Calculated properties

According to r2SCAN ΔSCF on r2SCAN+rVV10 geometries, a surface Ti atom (bonded to 5 O, and to F of the adsorbate; 1.7 Å below the adsorbate-free surface's top heavy atom; Ti-O 1.89 to 2.03 Å, Ti-adsorbate F 2.07 Å) beside intact adsorbed MoF6 on hydroxylated anatase TiO2(001), with 4.7 terminal OH per nm² (coverage 0.78 per nm²) (remark: its lab check passed, but had no case like this; the real surface's full reconstruction is left out; at best metastable, as a reacted form is lower; less sure for a transition metal in a compound) has a Ti 2p3/2 binding energy shift relative to the substrate peak of 0.31 eV, an initial-state contribution to the substrate-referenced titanium 2p3/2 binding-energy shift of 0.19 eV and a relaxation contribution to the Ti 2p3/2 chemical shift with respect to the substrate peak of 0.12 eV.